Computed values

Formula	Symmetry	System	Method	Remark	Charge-state transition level (+2/+1) referenced to the VBM [eV]	Charge-state transition level (+2/+1) under the CBM [eV]
InGaZnO₄	No. 10	complex formed by a nitrogen substitutional on oxygen and an oxygen vacancy (N_O–V_O), ordered cations, at the O sites with nearest neighbours 2 Ga + 2 Zn (d_avg = 1.99 Å) and 2 Ga + 2 Zn (d_avg = 1.99 Å), spin moment 1 μB in the +2 charge state and 0 μB in the +1 charge state, with the +2 state in a metastable geometry	HSE	the pair isn't bound at some charges	0.56	2.46